[r²SCAN] Co2Fe3Mn9Ge2 in Pm, no. 6 (remark: doubtful): formation energy = -0.06 eV per atom
[r²SCAN] Al8As3PSb4 in R-3m, no. 166: formation energy = -0.11 eV per atom
[r²SCAN+D4] Sb4P2TeS3 in Cm, no. 8 (remark: doubtful: it includes the strain energy of another functional's geometry): formation energy = -0.17 eV per atom
[PET-OMAD-S (machine-learned potential)] Ti6SnSb2 in P-62m: formation energy = -0.44 eV per atom
[PET-MAD-S 1.6+D3(BJ) (machine-learned potential)] SnAgFrCl2F4 in C2, no. 5: formation energy = -2.13 eV per atom
[r²SCAN+rVV10] Fe2Ge8As3P5 in P1, no. 1 (remark: doubtful: it includes the strain energy of another functional's geometry): formation energy = -0.10 eV per atom
[r²SCAN] MoWRh6Al4 in I4/mmm: formation energy = -0.81 eV per atom
[DFT-LDA] Ru5Nb2Ti3 in P4/mmm, no. 123 (remark: doubtful: it includes the strain energy of another functional's geometry): formation energy = -0.54 eV per atom
[HSE] AgSbSe3 in C2/m, no. 12 (remark: doubtful: it includes the strain energy of another functional's geometry): formation energy = -0.11 eV per atom
[PET-OMat-S (machine-learned potential)] Pd2Ni3Ir in Amm2, no. 38: formation energy = 0.12 eV per atom
[r²SCAN] La3CaTe4 in P63/mmc, no. 194: formation energy = -1.81 eV per atom
[DFT-LDA] Al3InP2Sb2 in P3m1, no. 156 (remark: doubtful: it includes the strain energy of another functional's geometry): formation energy = -0.25 eV per atom